Calculated properties

Ge on Ga's site next to interstitial O in beta-Ga2O3 (C2/m) (in its lowest form at each charge) was studied in r2SCAN (remark: the pair may not be bound; the supercell may bias an open shell's anisotropy; not checked against measurements), where its lowest diagonal component of the elastic dipole tensor in its principal axes, for charge state +2 and a Fermi level at the valence band edge (positive if it swells the crystal) equals 5.7 eV, its P<sub>2</sub> (principal elastic dipole components ordered P<sub>1</sub> ≤ P<sub>2</sub> ≤ P<sub>3</sub>, positive = expansive), q = +2, E<sub>F</sub> = E<sub>VBM</sub> equals 9.5 eV and its P<sub>max</sub>(q = +2, E<sub>F</sub> = E<sub>VBM</sub>), largest eigenvalue of the elastic dipole tensor (positive = expansion) equals 14.5 eV.